Calculated properties

r2SCAN+rVV10 predicts that CaInN [P4/nmm] has a volume of 18.0 Å3/atom.